Simulation summary

zinc-blende BN, B-site Mn (Mn_B), charge -1, spin 5/2, about Td symmetry, nucleus: N with 4 B at 1.54 to 1.57 Å, 3.99 Å from the atom with the most spin, mean of 12 alike by r²SCAN on HSE06 geometries (remark: in a test radical the isotropic part was over 25% off the all-electron value) -> ¹⁴N Fermi contact hyperfine constant 1.10 MHz, ¹⁴N anisotropic hyperfine constant b (A∥ = a + 2b) 0.17 MHz
Ni3Si [Pm-3m], dissolved Ru, rich limits set by the pure elements or spontaneous vacancies, ignoring other compounds by PBEsol on r²SCAN geometries (remark: not checked against measurements; this route is in doubt) -> activation energy for interstitial diffusion at equilibrium under Ni-rich conditions, referenced to the most stable site 4.66 eV, activation energy for interstitial diffusion at equilibrium under Si-rich conditions, referenced to the most stable site 5.36 eV
4H-SiC, pair made of C-site S and C-site S (S_C–S_C), 4H polytype, charge 0, on the C site with 4 Si at 1.89 Å and the C site with 4 Si at 1.88 to 1.90 Å, atom: S with 4 Si at 2.12 to 2.43 Å, part of the defect by PBEsol ΔSCF on r²SCAN geometries (remark: such values missed their lab check, which had only other elements) -> S 2p core-level binding energy shift relative to substitutional S on the C site in charge state +2 -1.40 eV
an extra Sr atom in porous organosilicate glass (SiCOH) with two methyl groups to three Si, charge +1, Fermi level at mid-gap, mean over cells' lowest sites by DD-PBE0 on r²SCAN geometries (remark: not checked against measurements; the glass is a bond-switching model) -> solution energy (atomic Sr reference) -2.63 eV
reaction MoO2(acac)2* → MoO2(CH3C(O)CHC(CH2)O)(acac)* + H* on Mo(321) precovered with 5.4 Al per nm², 1.67 nm² cell, acac: acetylacetonate by RPBE//rev-vdW-DF2 -> E_TS − E_IS, with the adsorbed reactant as initial state 0.20 eV, TS energy vs. gas-phase reactant -2.54 eV
adsorbed HCO on Rh(211) with preadsorbed Cl at 5.6 atoms/nm², 1.07 nm² surface supercell by rev-vdW-DF2 (remark: this method missed its lab check on clean surfaces) -> energy of formation from CH4(g), H2O(g) and H2(g) 1.61 eV, adsorption energy penalty vs. the clean surface (positive = weaker binding) 0.60 eV
freestanding ZrO2 membrane with (110) faces and 4 cation layers, derived from the polar oIII polymorph (Pca2_1), uncapped clean surfaces, c-axis polar by r²SCAN on r²SCAN+rVV10 geometries (remark: not checked against measurements; it may have no barrier to the lower form; only metastable) -> surface formation energy (mean of both faces) 1.58 J/m2, excess energy over the monoclinic bulk crystal (space group P21/c) 965.8 meV per cation, magnitude of the vacuum-level offset between the two faces 0.00 eV
SiH2I adsorbed on Si-terminated C54-TiSi2(111) precovered with 8.8 Si per nm², 1.36 nm² cell by optB88-vdW//rev-vdW-DF2 (remark: the same calculation in rev-vdW-DF2 missed its lab check on clean surfaces) -> energy of formation from SiH4(g), HI(g) and H2(g) -1.45 eV, adsorption energy penalty vs. the clean surface (positive = weaker binding) 0.00 eV
silylation channel of the gas-phase HfCl4 + Si2Cl6 reaction leading to Hf(SiCl3)Cl3 + SiCl4 by ωB97X-D3(BJ) (remark: an atom bridges the metal and another atom in the product) -> r_Hf–Si (new bond in product 1) 2.65 Å, first-product Mayer bond order for the newly created Hf–Si bond 0.76, Hirshfeld partial charge on the Hf atom of the first product 0.53 e
(101)-oriented alpha-cristobalite SiO2 with a silanol number of 4.9 OH/nm2 (all single silanols), reaction Si-O-H* + AlMe3 → Si-O-AlMe2* + CH4 (next cycle's ligand exchange; following O-H* + SiCl4 → O-SiCl3* + HCl and then O-SiCl3* + H2O → O-SiCl2(OH)* + HCl and then O-SiCl2(OH)* + H2O → O-SiCl(OH)2* + HCl and then O-SiCl(OH)2* + H2O → O-Si(OH)3* + HCl; the grafted Si is bonded to one O of the surface), 1.63 nm² surface cell by rev-vdW-DF2//r²SCAN+rVV10 (remark: not checked against measurements) -> pre-reaction adsorption energy (negative = energetically favorable) -1.07 eV, ΔE from infinitely separated reactants to infinitely separated products -2.01 eV, reaction energy ΔE at the best site sampled, with reactants and products at infinite separation -2.50 eV, ΔE (separated reactants → adsorbed products, before desorption) -2.14 eV, ΔE for desorption of the volatile product 0.13 eV
CdTe (F-43m) with I on 6.25% of the Te sites (9.0×10²⁰ cm⁻³), periodic array of neutral dopants, at the undoped r2SCAN+rVV10 lattice, no spin-orbit coupling by r2SCAN meta-GGA (remark: not checked against measurements) -> ratio of doped to pristine band group velocity at the Fermi level, with supercell folding corrected for 0.98, unfolded-band spectral weight at k_F 97 %, projection of the band onto I atoms at the Fermi surface 2.8 %, contribution of the replaced host atom to the band at the Fermi surface before doping 2.8 %
an O vacancy with added Cl near the interface of amorphous SiO2 on β-Ga2O3(-201), 1.0 Å into the β-Ga2O3 from interface 1 by r2SCAN meta-GGA (remark: one site in one model; not checked against measurements) -> E_b(Cl) at constant q = +1 (vs. free Cl atom, E_b > 0 means bound) 4.33 eV, binding energy (positive if bound) relative to a free Cl atom (Fermi level at the VBM of β-Ga2O3) 1.31 eV, binding energy (positive if bound) relative to a free Cl atom (Fermi level at mid-gap of β-Ga2O3) 2.82 eV, binding energy (positive if bound) relative to a free Cl atom (Fermi level at the CBM of β-Ga2O3) 3.86 eV
third transition state in the aqueous cleavage of the Si-H bond of SiH2(CH3)-H (a cluster model of hydrogen-rich SiC or SiCO) by OH⁻, 3 further explicit waters, etchant at 1 mol/L, associative path; at this point: H transfer by ωB97M-V/SMD//B3LYP-D4 -> IAO charge on the central Si atom 1.21 e, IAO charge on the leaving H -0.43 e
Zn monomer at a close-packed step on Ta(110) by DFT (PBEsol) -> step-foot site energy referenced to the terrace -0.482 eV
a-GaZnO (Ga:Zn = 2:1), O atom (bonded to 1 Ga and 3 Zn; to 1 Ga and 2 Zn without the defect; 3.58 Å from the defect) at an O vacancy (charge +2; the missing O was bonded to 2 Ga and 1 Zn; nearest metals Ga at 2.3 Å, Zn at 2.3 Å, Ga at 2.4 Å, Ga at 3.1 Å and Ga at 3.4 Å) by r2SCAN meta-GGA (remark: such values missed their lab check; a learned potential made the glass) -> ¹⁷O NMR quadrupolar coupling parameter C_Q 3.50 MHz, asymmetry parameter η of the electric field gradient tensor 0.48
C-type Y2O3, Y-site Fe (Fe_Y), charge +2, spin 3/2, on the Y site with 6 O at a mean 2.28 Å, about S6 symmetry, nucleus: O with 1 Fe at 1.94 Å and 3 Y at 2.39 to 2.42 Å, 1.94 Å from the atom with the most spin, mean of 6 alike by DD-PBE0 on HSE06 geometries -> isotropic ¹⁷O hyperfine constant A_iso -4.70 MHz, ¹⁷O dipolar hyperfine coupling T (A∥ = a_iso + 2T) 7.25 MHz, ¹⁷O quadrupole coupling constant -7.50 MHz, ∫(ρ↑ − ρ↓) dV over the atom's Voronoi cell -0.058 electrons
lone strontium atom on a free-standing one-layer 1H-MoTe2 membrane with one vacant Te column (two Te atoms missing), at the first-order saddle point of the penetration path by r²SCAN+rVV10 -> magnitude of z relative to the sheet midplane 2.04 Å, Bader charge on the Sr atom 1.41 e, μ_Sr (Hirshfeld) 0.00 μB, total spin magnetic moment 0.0 μB, minimum Sr–Mo separation 3.26 Å, minimum Sr–Te separation 3.33 Å
(10-10) surface of AlN with one OH group bound to each outermost aluminum atom and one hydrogen atom to each outermost nitrogen atom, In atom (in C2H6In; bonded to 2 C, and to 2 O of the surface) of the adsorbed product of the step O-H* + InMe3 → O-InMe2* + CH4, coverage 1.08 × 10¹⁴ cm⁻² by PBEsol ΔSCF on r²SCAN+rVV10 geometries (remark: not checked against measurements; the surface is metastable, as it has a lower form; the product may have lower forms) -> ΔCEBE(In 3d5/2) relative to In bonded to 3 C in gas-phase InMe3 -1.32 eV
gallium vacancy near the interface of Si3N4 with the two polar faces of Al0.25Ga0.75N, site 5.8 Å inside Al0.25Ga0.75N from interface 1, where the metal face (0001) of Al0.25Ga0.75N meets Si3N4, with 4 N nearest neighbours by HSE06 hybrid DFT (remark: one site in one model; the defect moves or rebonds away from this site; this method missed its lab check) -> 14N isotropic hyperfine interaction at the main spin-bearing atom, charge state +2 59.9 MHz
a single V adatom on Pd(100) by transition-state theory on r²SCAN+rVV10 with PBEsol's prefactor (remark: this method missed its lab check on barriers; the adatom is metastable, as it's lower once it enters or rearranges the surface; the slab's magnetism may be an artefact; the prefactor is assumed, and may be tenfold off) -> Γ_ex per path for adatom exchange with a surface atom at 25 °C 3.1e+11 s⁻¹
c-Si, pair made of substitutional Bi and a native Si interstitial (Bi_Si–Si_i), μ_tot(q = 0) = 1 μB, μ_tot(q = -1) = 0 μB by r2SCAN meta-GGA (remark: it has rearranged away from the named sites; such values missed their lab check) -> luminescence band width at 0 K for capture of an electron by the defect with charge 0 0.05 eV, photoluminescence linewidth at 0 K for recombination of a valence-band hole with the defect in charge state -1 0.06 eV
interstitial O at the Al-terminated θ-CuAl2(001)/Ta-terminated WC-type TaN(0001) coincidence interface, areal solute density 1/1.08 nm⁻², commensurate 3:15 surface cells, θ = 15°, ε(TaN) = 0.1%, -3.7% by r2SCAN meta-GGA (remark: not checked against measurements; an idealized interface, with no sites tried inside the TaN; the host has moments that may be an artifact; the conductor would break within itself first; the fracture surfaces are metastable) -> ΔE_FS of an interstitial solute, bulk CuAl2 site to TaN fracture surface (negative if bound) -1.60 eV
adsorbate-free Ir(111), C atom (in C2H6N; bonded to 3 H and N; one of 2 alike) of the adsorbed product of the step Ti(NMe2)4 → Ti(NMe2)3* + NMe2*, coverage 0.98 × 10¹⁴ cm⁻² by r²SCAN ΔSCF on r²SCAN+rVV10 geometries (remark: its lab check passed, but had no case like this; the product may have lower forms) -> C 1s binding energy (referenced to the Fermi level, calibrated to one measured line) 285.06 eV
indium gallium zinc oxide (InGaZnO4) [No. 10], pair made of an In vacancy defect and H in an interstitial position (Vac_In–H_i), cation-ordered structure, In site coordinated by 6 O, average distance 2.19 Å, total magnetic moment 2 μB for q = +2 and 1 μB for q = +1 by HISS (remark: the same atoms are lower as another defect) -> ΔQ (+2/+1) 8.67 amu^½ Å, largest single-atom relaxation between charge states +2 and +1 1.41 Å